CsCl-type SrCd, calcium dopant on a strontium site (Ca_Sr), 1-in-16 replacement by r2SCAN => energy of substitution 0.0 eV
Ga4AlB3N8 (Pmm2), cadmium dopant on a gallium site (Cd_Ga) (site 2 of 3), 1-in-8 replacement by PBE => energy of substitution 4.3 eV
Al3P2As (Imm2), cadmium dopant on an aluminum site (Cd_Al) (next to 2 As and 2 P), 1-in-15 replacement by PET-OMat-S (machine-learned potential) => energy of substitution 1.5 eV
TiAsCl (P3m1), vanadium dopant on a titanium site, -1% biaxial strain in the (0001) plane, 1/9 doping by PBE+D3(BJ) => energy of substitution 1.4 eV
Hf3SSe5 (P3m1), tin dopant on a hafnium site (Sn_Hf) (site 1 of 3), 1-in-12 replacement by LDA (remark: doubtful: it includes the strain energy of another functional's geometry) => energy of substitution 3.6 eV
niobium monophosphide (I41md), hafnium dopant on a niobium site (Hf_Nb), 1-in-18 replacement by r2SCAN => energy of substitution -0.3 eV
Ga2SeS (P-6m2), chlorine dopant on a sulfur site (Cl_S), 1-in-8 replacement by MACE-MPA-0 (machine-learned potential) (remark: doubtful: it includes the strain energy of another functional's geometry) => energy of substitution 0.3 eV
InGa2Al3P6 (Cm), tin dopant on a gallium site (Sn_Ga) (site 2 of 2), 1-in-6 replacement by SevenNet-l3i5+D3(BJ) (machine-learned potential) => energy of substitution 0.6 eV
AgAl5 (C2/m), cadmium dopant on a silver site (Cd_Ag), 1-in-6 replacement by PBEsol => energy of substitution 0.6 eV
SrCa3Mg8 (P3m1), sodium dopant on a calcium site (Na_Ca) (next to 1 Ca, 12 Mg and 3 Sr), 1-in-9 replacement by vdW-DF => energy of substitution 0.5 eV
Ga4SeS3 (P3m1), Br substituting for Se, under -2.4% of biaxial strain in the (0001) plane, 1 in 4 by PET-OMat-S+D3(BJ) (machine-learned potential) => energy of substitution 0.1 eV
full-Heusler Co2ZrGa (Fm-3m), Al substituting for Ga, 1 in 8 by PBEsol => energy of substitution -0.2 eV
Sr2TiMnO6 (P4/mmm), vanadium dopant on a titanium site, 1-in-4 replacement by PBEsol (remark: not the ground state) => energy of substitution 1.3 eV
CaCH2O3Cl (C2/m), La substituting for Ca, 1 in 4 by r2SCAN (remark: doubtful) => energy of substitution -0.2 eV
Y2Sc3N5 (C2/m), zirconium dopant on a scandium site (Zr_Sc) (site 1 of 2), 1-in-9 replacement by PBE (remark: doubtful: it includes the strain energy of another functional's geometry) => energy of substitution -0.5 eV
2H graphite (carbon), substitutional oxygen impurity (O_C) (site 1 of 2), +3% biaxial strain in the (0001) plane, 1/48 doping by LDA (remark: doubtful: it includes the strain energy of another functional's geometry) => energy of substitution 2.3 eV